Nb₁₂GaGe₃(2 1 0) (Fm-3, cubic) by r2SCAN meta-GGA => surface energy σ 2.11 J/m²
CuAu-ordered Ga₀.₅Al₀.₅N, temperature: 300 by r2SCAN meta-GGA => phonon thermal conductivity κ_ph in the direction where it is highest, from the Boltzmann equation with r2SCAN at 300 K 158.58 W/m-K, average LTC at 300 K excluding isotope scattering, from r2SCAN Boltzmann transport calculations 154.87 W/m-K, four-phonon contribution to the total scattering rate of heat-carrying phonons at 300 K (BTE, r2SCAN) 2.0 %, phonon mean-free-path at a normalised accumulated thermal conductivity of 0.5 at 300 K (Peierls–Boltzmann equation, r²SCAN) 326.1 nm, aa component of the lattice thermal conductivity tensor at 300 K (BTE with r2SCAN force constants) 158.58 W/m-K, κ_ph(300 K) parallel to b from the Peierls–Boltzmann equation at the r²SCAN level 158.58 W/m-K